Calculated properties

## Sc3Ir (Pm-3m), (2 1 1)-oriented surface
DFT (PBE) results
remark: perhaps lowered by a distortion
specific surface energy: 0.74 J m-2

## Hf2SnN MAX phase (P6_3/mmc), (0001)-oriented surface
DFT (r2SCAN) results
specific surface energy: 1.60 J m-2

## Mg3TeO6 (R-3), (01-12)-oriented surface
DFT (r2SCAN) results
specific surface energy: 1.35 J m-2

## BaAuGe3 (I4mm), (112) surface
r²SCAN+rVV10 results
specific surface energy: 0.82 J m-2

## MoAl12 (Im-3), (1 1 1)-oriented surface
DFT (r2SCAN) results
specific surface energy: 1.30 J m-2

## BaHo2BeO5 (P4/mbm), (0 0 1)-oriented surface, another cut
DFT (r2SCAN) results
remark: may be polar
specific surface energy: 2.82 J m-2

## LaScAg2 (Fm-3m), (1 0 0)-oriented surface
DFT (PBE) results
specific surface energy: 1.02 J m-2

## NiSi2 (Fm-3m), (1 1 1)-oriented surface, no spin
DFT (PBE) results
specific surface energy: 1.02 J m-2

## AuTh2N2 (I4/mmm), (1 0 5)-oriented surface
DFT (r2SCAN) results
specific surface energy: 0.94 J m-2

## ThScGe (I4/mmm), (0 0 1)-oriented surface
DFT (r2SCAN) results
specific surface energy: 1.13 J m-2

## YNi (Pm-3m), (2 1 1)-oriented surface, no spin
DFT (PBE) results
specific surface energy: 1.19 J m-2

## CaSi2 (I4_1/amd), (1 1 0)-oriented surface
DFT (r2SCAN) results
specific surface energy: 0.78 J m-2